First-principles data

1. CdPbSe2 (C2/m): PBEsol ΔH_f -0.50 eV/atom
2. RbInO2 (R-3m): WC ΔH_f -1.59 eV/atom
3. CdPb5Se6 (C2/m): PET-OMAD-S (machine-learned potential) ΔH_f -0.52 eV/atom
4. InGa6P4Sb3 (Cm): PBEsol ΔH_f -0.21 eV/atom
5. Al6PSb5 (P3m1): PET-MAD-S 1.6 (machine-learned potential) ΔH_f -0.28 eV/atom
6. ordered In0.25Al0.75P (Cm): optB86b-vdW (remark: doubtful: it includes the strain energy of another functional's geometry) ΔH_f -0.53 eV/atom
7. PtCu2Sn2 (P-6m2): PET-MAD-S 1.6 (machine-learned potential) ΔH_f -0.12 eV/atom
8. ordered TaMo1.5W0.5 (Cmmm): PBEsol ΔH_f -0.16 eV/atom
9. MgCd2Hg3Te6 (P3m1): r2SCAN+rVV10+SOC ΔH_f -0.42 eV/atom
10. MgIn2Cl4 (C2/m): PBEsol ΔH_f -1.28 eV/atom
11. Sn7C3 (Imm2): r2SCAN ΔH_f 0.66 eV/atom
12. V4TiC4 (I4/m): SG4 ΔH_f -0.67 eV/atom